formula  space group  case  functional  remark  result  expt.
CaF2-type PtGa₂  -  -  PBEsol  -  bulk elastic modulus 131 GPa  -
KI  Fm-3m  -  PBE  -  Hill-averaged Poisson ratio 0.276; polycrystalline longitudinal elastic wave velocity vl 2.498 km/s; speed of sound (shear waves, polycrystal) 1.389 km/s; elastic-constant Debye temperature TD 128.7 K  Poisson's ratio = 0.29 (NaCl structure, polycrystal, 298 K, Voigt-Reuss-Hill average of single-crystal constants, from single-crystal elastic constants), longitudinal speed of sound = 2.496 km/s (NaCl structure, polycrystal, derived from elastic constants and density, VRH average), transverse speed of sound = 1.371 km/s (NaCl structure, polycrystal, derived from elastic constants and density, VRH average), Debye temperature = 130.8 K (NaCl structure, from elastic constants, near 0 K)
TaNbC2  P4/nmm  2 + 2 superlattice  PBE  -  electronic density of states near the Fermi level (within about 0.4 eV) 0.338 states/eV per atom  -
cubic WNb  Pm3̄m  -  LDA  -  cell volume per atom 16.1 Å3/atom  -
W2IrAg  Pmm2  -  r2SCAN  without LO-TO splitting  highest optical phonon frequency at Γ 222 cm^-1  -
hexagonal Zr₂MoC  P6₃/mmc  -  r2SCAN  -  lowest q = 0 optical phonon frequency ν_opt (minus sign if imaginary) -73.01 cm^-1  -
L12 Pt₃Zn  -  -  PET-OMat-S (machine-learned potential)  -  heat of formation -0.33 eV per atom  -
trigonal trimagnesium diantimonide  P3̄m1  biaxial ε∥ = +3%, (0001) plane  PBE  -  ΔE vs. the undeformed cell 13.17 meV/atom; average in-plane normal stress (+ tensile, − compressive) 2.471 GPa  -